Simulation summary

Compound; Symmetry; System; Method; Remark; Result
PtRh2Fe; No. 123; neutral vacancy on the rhodium sublattice, 32 atoms/cell; HSE06 hybrid DFT; doubtful; total magnetic moment per cell 36.32 μ_B
AlPtLa(001) surface; No. 62; thickness t = 15.6 Å; HSE06 hybrid DFT; -; workfunction 2.74 eV
Pd6Ca2Sb(110) surface; No. 12; thickness t = 9.7 Å; HSE06 hybrid DFT; doubtful: it includes the strain energy of another functional's geometry; surface energy γ 1.08 J/m²
Zn3HgS4(11-20) surface; No. 156; thickness t = 7.7 Å; DFT-LDA; -; E_vac − E_VBM 6.11 eV
Ta3ZrCa3N8; No. 166; neutral vacancy on the tantalum sublattice, 30-atom supercell, referenced to the pure elements; PET-OMAD-S (machine-learned potential); -; formation energy E_f 9.94 eV
Zn4HgS3Te2(11-20) surface; No. 160; thickness t = 8.1 Å; OFR2; -; EA 3.95 eV
Ru2NiSi2; No. 51; -; MACE-MPA-0 (machine-learned potential); -; compression modulus 237 GPa
AlPt4La2Si3; No. 21; indium-on-silicon substitution (4-fold site), substitution level 1/9; MACE-MPA-0 (machine-learned potential); -; substitutional energy 0.77 eV
Ti5TaC5; P-1; neutral O interstitial, 33-atom cell; DFT-LDA; -; average DOS within approximately ±0.4 eV of the Fermi level 0.330 states/eV per atom
In2ZnZr3(110) surface; No. 123; thickness t = 4.4 Å; GGA-PBEsol; -; average DOS within approximately ±0.2 eV of the Fermi level 1.841 states/eV per atom
Bi3SbV4O16; No. 3; -; HSE06 hybrid DFT; -; V/N 13.4 Å^3/atom
BiSnCsI4Br2; No. 9; -; HSE06 hybrid DFT; -; computed VBM–CBM gap 3.04 eV
GaIn4P3As2; No. 44; -; r2SCAN meta-GGA; -; V/N 25.6 Å^3/atom
Ta3WS6Te2; P1; neutral S vacancy (site 5 of 6), 24-atom cell; HISS; -; average DOS within approximately ±0.4 eV of the Fermi level 0.363 states/eV per atom
RhCaN(110) surface; No. 123; thickness t = 5.0 Å; GGA-PBEsol; -; surface energy γ 0.79 J/m²
AlCoMn2; No. 216; germanium-on-cobalt substitution, substitution level 1/8; PBEsol+DMFT; -; "largest lasting magnetic moment of any d shell in the paramagnetic regime 3.294 μ_B; largest instantaneous d-electron local moment 3.515 μ_B"
Y3Sb2S; No. 164; lead-on-antimony substitution, substitution level 1/8; r2SCAN meta-GGA; -; "lattice constant a 4.247 Å; cell length c 10.37 Å; average distance from the dopant site to its 6 nearest neighbors 3.043 Å; relative change in mean atomic volume 0.528 %"
CoSi; R-3m; -; HSE12; -; total magnetic moment per atom 0.48 μB/atom
Y2NBi(100) surface; No. 129; thickness t = 4.5 Å; r2SCAN meta-GGA; -; "mean NN distance 2.392 Å; film thickness (nucleus to nucleus) 2.945 Å; shortest interatomic distance 2.158 Å"
In3AuCo; No. 156; -; GGA-PBEsol; -; "C33 192.1 GPa; C44 45.45 GPa; Poisson's ratio (Voigt–Reuss–Hill average) 0.324; longitudinal wave velocity of the polycrystalline aggregate 3.933 km/s; S-wave velocity of the polycrystalline material 2.008 km/s; θD from elastic constants 250.1 K"
Co10V3Ta3; No. 44; -; HSE06 hybrid DFT; -; computed VBM–CBM gap 0.00 eV
NbTi2CrN4; No. 10; -; HSE06 hybrid DFT; -; "average DOS within approximately ±0.4 eV of the Fermi level 0.312 states/eV per atom; electron spin polarization in an energy window around EF -2.67 %; largest local spin magnetic moment μ_spin 2.452 μ_B"
WNbSe3Te; No. 156; neutral vacancy on the tellurium sublattice (site 2 of 2), 48-atom supercell, referenced to the pure elements; rev-vdW-DF2; doubtful: it includes the strain energy of another functional's geometry; formation energy E_f 1.92 eV
cubic BiRb3; -; -; r2SCAN+SOC; doubtful: it includes the strain energy of another functional's geometry; formation energy -0.45 eV/atom
A15 SnMo3; -; gallium-on-tin substitution, substitution level 1/8; HISS; -; average DOS within approximately ±0.4 eV of the Fermi level 0.425 states/eV per atom
AlB2PAs2; No. 44; neutral vacancy on the arsenic sublattice, 30 atoms/cell; PBE0; -; "total magnetic moment per cell 1 μ_B; largest local spin magnetic moment μ_spin 0.233 μ_B"
Mg3Sc4Cu; P4/mmm; Li substituting for Mg (13-fold site), 1 in 12; SevenNet-l3i5 (machine-learned potential); doubtful: it relaxed to a cell whose proportions differ from the given one's by over 8%; substitutional energy 0.50 eV
Ni5GeAs2; Immm; (001) surface, 5.6 Å film; PBEsol+DMFT; -; "largest lasting magnetic moment of any d shell in the paramagnetic regime 0.121 μ_B; largest instantaneous d-electron local moment 1.012 μ_B; quasiparticle mass renormalization 1.442"
MgCaLi2Cl6; No. 146; silver-on-magnesium substitution, substitution level 1/4; GGA-PBEsol; -; "total magnetic moment per cell 1 μ_B; largest local spin magnetic moment μ_spin 0.357 μ_B"
orthorhombic vanadium pentoxide; No. 59; bromine-on-oxygen substitution (1-fold site), substitution level 1/20; MS-B86bl; -; "total magnetic moment per cell 1 μ_B; largest local spin magnetic moment μ_spin 0.374 μ_B"
Cu2Ca3; No. 127; zinc-on-copper substitution, substitution level 1/12; r2SCAN+SOC; -; average DOS within approximately ±0.4 eV of the Fermi level 0.646 states/eV per atom
Mg2Ba2AsPO; No. 63; -; rSCAN; doubtful: it includes the strain energy of another functional's geometry; formation energy -1.61 eV/atom